Calculated properties

Task: estimate the r²SCAN+rVV10 result for the reaction SiH2Cl2(g) → SiHCl2* + H* (dissociative adsorption) at the two atoms of one dimer (bare Si and bare Si) on clean Si(001)-2×1, strained by −3.0% in its plane (2.22 nm² cell).
Answer: zero-point energy correction to the activation energy from the adsorbed state -0.02 eV, ZPE contribution to the saddle-point energy relative to the separated reactants -0.01 eV, ΔE_ZPE of adsorption, prior to reaction 0.01 eV and ZPE(product) − ZPE(separated reactants) 0.02 eV

Task: estimate the r²SCAN+rVV10 result for the etch step (*O)3SiF + CF2(g) → (*O)2SiF-CF2-*O (CF2 inserting into the Si-O back bond) on α-cristobalite SiO2(101) with 4.9 F per nm² (1.63 nm² cell).
Answer: ZPE correction to the activation energy from the adsorbed state 0.04 eV, vibrational zero-point correction to the saddle-point energy relative to the infinitely separated reactants 0.06 eV, ΔZPE_ads (before reaction) 0.02 eV and ZPE correction to ΔE_rxn (product relative to separated reactants) 0.11 eV